Calculated properties

Within DFT-PBEsol, orthorhombic Sr2Ba (Immm) is found to have an ωln of 5.3 meV and a λep⟨(ħω)²⟩ of 5 meV².

orthorhombic MnSbS2Cl (Pnma) was studied in r²SCAN+rVV10, where its D_calc equals 4.22 g/cc, its energy above the lowest-energy combination of other phases equals -29 meV atom⁻¹ and its cohesive energy of the solid equals 3.65 eV per atom.